Calculated properties

- La on Ti's site in a stack of monoclinic HfO2(010) between TiN(001) electrodes with 7.5 more O per nm², in the electrode's outer plane at interface 1, at a site bonded to 5 N + 1 O, 9.4×10¹³ per cm²: r2SCAN meta-GGA (remark: one site in one model) nearest-neighbour distance of the La atom (La–O) 2.260 Å, lanthanum Bader charge 1.98 e